Calculations on RhH(CO)4* → RhH(CO)3* + CO* on Rh(111) with 7.9 CO/nm² preadsorbed (cell cross-section 1.01 nm^2) with RPBE//rev-vdW-DF2 (remark: a bond is so stretched that an adsorbate may be little more than its pieces; a ligand is bound by another atom than usual; a pose with a barely broken bond is lower; an adsorbed state may be short-lived; the saddle has no imaginary mode on a rigid slab; the top lies below the separated reactants or products) yield an activation energy from the adsorbed reactant of -0.07 eV.
Calculations on *H2O → *OH + *H on Mo(110) predosed with chlorine to 5.3 atoms nm⁻² (cell cross-section 1.12 nm^2) with optB88-vdW//rev-vdW-DF2 (remark: the same calculation in rev-vdW-DF2 missed its lab check on clean surfaces' barriers) yield an activation energy from the adsorbed reactant of 0.82 eV, an ETS − E(separately adsorbed products) of 1.87 eV and a coverage-induced shift of the transition-state energy from its clean-surface value, both relative to the gas phase of 0.45 eV.
With optB88-vdW//rev-vdW-DF2, we obtain for the reaction Ru(C6H6)(chd)* → Ru(chd)* + C6H6* on Ru(10-15) precovered with 11.8 H per nm² (1.69 nm² cell, chd: 1,3-cyclohexadiene) (remark: the same calculation in rev-vdW-DF2 missed its lab check on clean surfaces' barriers; an adsorbate's ring lies on the surface, and has nearly left its metal) an activation energy from the adsorbed reactant of 0.35 eV.
With optB88-vdW//rev-vdW-DF2, we obtain for the reaction CH3CH2OH* → CH3CH2O* + H* on Ir(111) precovered with 1.9 (EtCp) per nm² (1.61 nm² cell) (remark: the same calculation in rev-vdW-DF2 missed its lab check on clean surfaces' barriers) an activation energy from the adsorbed reactant of 0.77 eV and an ETS − E(separately adsorbed products) of 0.55 eV.